Computed values

α-cristobalite SiO2(101) with 4.9 single silanols per nm², reaction In-O-H* + SiH3(NiPr2) → In-O-SiH3* + HNiPr2 (next cycle's ligand exchange; following O-H* + InMe3 → O-InMe2* + CH4 and then O-InMe2* + H2O → O-InMe(OH)* + CH4 and then O-InMe(OH)* + H2O → O-In(OH)2* + CH4; the grafted In is bonded to one O and one OH of the surface), 1.63 nm² cell; rev-vdW-DF2//r2SCAN+rVV10 (remark: r2SCAN+rVV10 missed its lab check on barriers; a barrierless path may exist; a lower path may exist; the starting surface has a lower form); activation energy from the adsorbed state: 0.04 eV; saddle-point energy relative to the reactant asymptote: -0.48 eV
cleavage of C₂H₆* into C₂H₅* and H* on the Al/Cu-terminated (101) surface of θ-phase CuAl₂; harmonic transition-state theory on r2SCAN+rVV10//rev-vdW-DF2 (remark: the same calculation in rev-vdW-DF2 missed its lab check on barriers); base-10 logarithm of the forward reaction rate constant in s⁻¹ at 200 °C: -2.6; base-10 logarithm of the forward reaction rate constant in s⁻¹ at 300 °C: -0.2; base-10 logarithm of the forward reaction rate constant in s⁻¹ at 400 °C: 1.5; log₁₀(k_−1/s⁻¹), reverse step, per site with θ = 1 for each reacting adsorbate, T = 300 °C: -0.1; log10 of the reactive sticking probability at 300 °C: -12.3
Si(OH)₃-OSi(NH₂)₃ + HF₂⁻ reaction in water (Si–O cleavage, silicon oxynitride cluster model), 3 additional explicit water molecules, 1 M etchant, associative mechanism; r2SCAN-D4/SMD//B3LYP-D4 (remark: this method missed its lab check; the change with temperature is unreliable); log10(k_Eyring/s⁻¹) per bond at 80 °C with 1 mol/L etchant: 5.9
subsurface interstitial H under the Mo(100) surface, the most weakly bound atom of an adsorbed layer of 15.1 H atoms/nm² (12 per cell), with the others left on the surface, most stable site up to 2.15 Å deep; RPBE on rescaled rev-vdW-DF2 geometries (remark: the same calculation in rev-vdW-DF2 missed its lab check on pure metals); energy relative to the H adatom: 0.92 eV